Compound	Space group	Theory	Result
ZnAu2I4	I41/a	r2SCAN+rVV10	crystal density 6.41 g/cm3; ΔE vs. competing phases 32 meV/atom; cohesive energy (E_coh) 2.44 eV atom⁻¹
Si(BO3)Cl	Cc	r2SCAN+rVV10	crystal density 2.09 g/cm3; ΔE vs. competing phases 35 meV/atom; cohesive energy (E_coh) 6.00 eV atom⁻¹
Ce3Ru2B2N3	I4/mmm	r2SCAN+rVV10	crystal density 8.18 g/cm3; ΔE vs. competing phases 20 meV/atom; cohesive energy (E_coh) 6.55 eV atom⁻¹; DOS at the Fermi level 0.78 per eV per atom
SrPd	Pm-3m	r2SCAN+rVV10	crystal density 6.48 g/cm3; cohesive energy (E_coh) 3.71 eV atom⁻¹; DOS at the Fermi level 0.313 per eV per atom
chalcopyrite NaPN2	I-42d	r²SCAN	crystal density 3.17 g/cm3; ΔE vs. competing phases -210 meV/atom; cohesive energy (E_coh) 4.31 eV atom⁻¹
ThTeF2	I-4m2	r2SCAN+D4	crystal density 7.05 g/cm3; ΔE vs. competing phases 65 meV/atom
GdBi2AuO6	P2/m	r²SCAN	crystal density 9.57 g/cm3; ΔE vs. competing phases -14 meV/atom; cohesive energy (E_coh) 4.58 eV atom⁻¹
LaZrSb	P4/nmm	PBE	crystal density 6.88 g/cm3; ΔE vs. competing phases 25 meV/atom; cohesive energy (E_coh) 5.20 eV atom⁻¹; DOS at the Fermi level 0.89 per eV per atom